{"formula": "Pt9Zn2Sb", "sg": "P4/mmm", "case": "interstitial P", "xc": "r2SCAN meta-GGA", "binding energy Eb of one inserted P atom [eV]": -0.21, "effective volume of one added phosphorus atom [Å3]": 26.7, "P-induced change in net cell magnetic moment (one atom added) [μ_B]": 0.00}
{"formula": "Al5 Pd6", "sg": "Immm", "case": "phosphorus at an interstitial site (P(i))", "xc": "r2SCAN meta-GGA", "remark": "with the framework broken", "binding energy Eb of one inserted P atom [eV]": -0.48}
{"formula": "O3 Rh1 Sr2", "sg": "Immm", "case": "phosphorus at an interstitial site (P(i))", "xc": "r2SCAN meta-GGA", "remark": "may include the filling of a band", "binding energy Eb of one inserted P atom [eV]": -1.38}
{"formula": "Be1 Cd1 Te2", "sg": "Pna21", "case": "phosphorus at an interstitial site (P(i))", "xc": "r²SCAN+rVV10", "binding energy Eb of one inserted P atom [eV]": -2.61, "effective volume of one added phosphorus atom [Å3]": 29.2, "P-induced change in net cell magnetic moment (one atom added) [μ_B]": 1}
{"formula": "Ge2 Nb1 Ti2", "sg": "P4/mbm", "case": "phosphorus at an interstitial site (P(i))", "xc": "r2SCAN meta-GGA", "binding energy Eb of one inserted P atom [eV]": 0.57, "effective volume of one added phosphorus atom [Å3]": 15.4, "P-induced change in net cell magnetic moment (one atom added) [μ_B]": 0.00}
{"formula": "As1 S1 Sc2", "sg": "R-3m", "case": "phosphorus at an interstitial site (P(i))", "xc": "r2SCAN meta-GGA", "remark": "with one S atom pushed out of its site, with the framework broken", "binding energy Eb of one inserted P atom [eV]": -2.68}
{"formula": "AgCu2SbTe4", "sg": "I-42m", "case": "interstitial P", "xc": "r²SCAN+rVV10", "remark": "with the framework broken", "binding energy Eb of one inserted P atom [eV]": -1.42}
{"formula": "B3 Ni7", "sg": "P63mc", "case": "phosphorus at an interstitial site (P(i))", "xc": "r2SCAN meta-GGA", "remark": "with one B atom pushed out of its site, with the framework broken", "binding energy Eb of one inserted P atom [eV]": -0.64}
{"formula": "anti-NiAs-type niobium(III) nitride", "case": "phosphorus at an interstitial site (P(i))", "xc": "r2SCAN meta-GGA", "remark": "with one N atom pushed out of its site", "binding energy Eb of one inserted P atom [eV]": -7.28, "effective volume of one added phosphorus atom [Å3]": 19.9}
{"formula": "Hf3 N1 Zn1", "sg": "Cmcm", "case": "phosphorus at an interstitial site (P(i))", "xc": "r2SCAN meta-GGA", "remark": "with one N atom pushed out of its site, with the framework broken", "binding energy Eb of one inserted P atom [eV]": -0.44}
{"formula": "Bi1 Ge5 La8", "sg": "I-4", "case": "phosphorus at an interstitial site (P(i))", "xc": "r2SCAN meta-GGA", "binding energy Eb of one inserted P atom [eV]": 0.96, "effective volume of one added phosphorus atom [Å3]": 34.2, "P-induced change in net cell magnetic moment (one atom added) [μ_B]": 0.98}
{"formula": "Ni3Si4", "sg": "R-3m", "case": "interstitial P", "xc": "r2SCAN meta-GGA", "remark": "with one Ni atom pushed out of its site, with the framework broken", "binding energy Eb of one inserted P atom [eV]": -0.15}
{"formula": "C1 Mo1 Ta1", "sg": "C2/m", "case": "phosphorus at an interstitial site (P(i))", "xc": "r2SCAN meta-GGA", "remark": "with the framework broken", "binding energy Eb of one inserted P atom [eV]": -2.18}
{"formula": "C2 Hf1 Ta2", "sg": "Immm", "case": "phosphorus at an interstitial site (P(i))", "xc": "r2SCAN meta-GGA", "binding energy Eb of one inserted P atom [eV]": 0.71, "effective volume of one added phosphorus atom [Å3]": 10.6, "P-induced change in net cell magnetic moment (one atom added) [μ_B]": 0.00}